First-principles data

We ran DFT (r2SCAN) on As on Ga's site at the Ga core of the perfect 60° dislocation in GaAs (F-43m) (Burgers vector 1/2⟨110⟩, line along ⟨110⟩, glide plane (111), core structure: glide set, with a 5/7 ring and a single period, one defect per 16.0 Å of line) (remark: this method missed its lab check in Si) and found that its binding energy to the dislocation (positive if they attract, Fermi level at mid-gap, charge 0 at the core and +1 in the bulk) is 2.31 eV and its binding energy to the dislocation (positive if they attract, charge 0) is 2.44 eV.